Calculated properties

LuCl3 (lutetium chloride) (space group R-3)
functional: DFT-HSE06
calculated minimum direct band gap: 6.58 eV
calculated band gap with SOC: 6.26 eV

WMoCr2 (space group P4/mmm)
functional: DFT-r2SCAN
atomic volume: 13.6 Å³ per atom